clean C54-TiSi<sub>2</sub>(001), surface Ti atom (bonded to 8 Si, and to C of the adsorbate; level with the adsorbate-free surface's top heavy atom) beside reacted SiMe3Cl (split into C3H9Si (on Si and Ti) and Cl (on Ti)), θ = 0.64 nm⁻²; RPBE ΔSCF on r2SCAN+rVV10 geometries (remark: its lab check passed, but had no case like this; the thin slab distorts; the surface is metastable, as it has a lower form; other products may be lower); Ti 2p3/2 CLS relative to the substrate component 0.53 eV
fluorinated anatase TiO2(001), with 4.7 terminal F per nm², surface Ti atom (bonded to F and 4 O; 1.4 Å below the surface's top heavy atom; one of 6 alike); PBEsol ΔSCF on r2SCAN+rVV10 geometries (remark: its lab check passed, but had no case like this; the real surface's full reconstruction is left out; less sure for a transition metal in a compound); Ti 2p3/2 CLS relative to the substrate component 0.02 eV
hydroxylated α-Al2O3(0001), with 15.3 bridging OH per nm², Ti atom (in C9H21O3Ti; bonded to 3 O, and to 3 O of the surface) of the adsorbed product of the step O-H* + Ti(OiPr)4 → O-Ti(OiPr)3* + iPrOH, coverage 0.73 per nm²; HSE06 ΔSCF on r2SCAN+rVV10 geometries (remark: not checked against measurements; the product may have lower forms; less sure for a transition metal in a compound); core-level Ti 2p3/2 binding-energy shift (relative to Ti bonded to 4 O in gaseous Ti(OiPr)4) -0.90 eV
TiN(111), with a full layer of O in the places of the next N, and H on one O in three, surface Ti atom (bonded to 3 O, and to O and N of the adsorbate; 0.8 Å above the adsorbate-free surface's top heavy atom) beside intact adsorbed NO, coverage 1.08 per nm²; RPBE ΔSCF on r2SCAN+rVV10 geometries (remark: its lab check passed, but had no case like this; an idealized termination; a bond of the surface opens); Ti 2p3/2 CLS relative to the substrate component 1.17 eV
NiAl(110) (clean surface), Ti atom (bonded to 4 Cl, and to Ni of the surface) of intact adsorbed TiCl4, θ = 1.08 nm⁻²; RPBE ΔSCF on r2SCAN+rVV10 geometries (remark: not checked against measurements; less sure for a transition metal in a compound); Ti 2p3/2 binding energy shift relative to Ti bonded to 4 Cl in gas-phase TiCl<sub>4</sub>, with the work function of the adsorbate-free surface added -4.97 eV
Cu(111) (clean surface), Ti atom (bonded to 4 Br, and to 3 Cu of the surface) of intact adsorbed TiBr4, θ = 1.14 nm⁻²; RPBE ΔSCF on r2SCAN+rVV10 geometries (remark: not checked against measurements; less sure for a transition metal in a compound); Ti 2p3/2 binding energy shift relative to Ti bonded to 4 Br in gas-phase TiBr<sub>4</sub>, with the work function of the adsorbate-free surface added -4.35 eV
bare Mo(110), Ti atom (bonded to 4 N, and to Mo of the surface) of intact adsorbed Ti(NMe2)4, coverage 0.89 per nm²; PBEsol ΔSCF on r2SCAN+rVV10 geometries (remark: not checked against measurements; less sure for a transition metal in a compound); core-level Ti 2p3/2 binding-energy shift (relative to Ti bonded to 4 N in gaseous Ti(NMe2)4, after adding the adsorbate-free surface's work function) -0.83 eV
gaseous dichlorobis(cyclopentadienyl)titanium (TiCp2Cl2), Ti atom (bonded to 2 Cl and 10 C), molecule in isolation; r2SCAN ΔSCF on r2SCAN+rVV10 geometries (remark: less sure for a transition metal in a compound); Ti 2p3/2 BE shift from Ti with 4 bonded Cl neighbors in TiCl<sub>4</sub> vapor -2.55 eV; initial-state component of the Ti 2p3/2 binding energy shift with respect to Ti coordinated by 4 Cl atoms in gaseous TiCl<sub>4</sub> -1.68 eV; Ti 2p3/2 final-state shift (screening part only) vs. Ti bonded to 4 Cl in TiCl<sub>4</sub>(g) -0.87 eV
gaseous tetraisopropoxotitanium (Ti(OiPr)4), Ti atom (bonded to 4 O), molecule in isolation; r2SCAN ΔSCF on r2SCAN+rVV10 geometries (remark: less sure for a transition metal in a compound); Ti 2p3/2 BE shift from Ti with 4 bonded Cl neighbors in TiCl<sub>4</sub> vapor -2.66 eV; initial-state component of the Ti 2p3/2 binding energy shift with respect to Ti coordinated by 4 Cl atoms in gaseous TiCl<sub>4</sub> -2.70 eV; Ti 2p3/2 final-state shift (screening part only) vs. Ti bonded to 4 Cl in TiCl<sub>4</sub>(g) 0.04 eV
W(110) (clean surface), Ti atom (in C8H23N4Ti; bonded to H and 4 N) of reacted Ti(NMe2)4 (split into C8H23N4Ti (on W) and H (on W)), θ = 0.88 nm⁻²; RPBE ΔSCF on r2SCAN+rVV10 geometries (remark: not checked against measurements; other products may be lower; less sure for a transition metal in a compound); core-level Ti 2p3/2 binding-energy shift (relative to Ti bonded to 4 N in gaseous Ti(NMe2)4, after adding the adsorbate-free surface's work function) -0.85 eV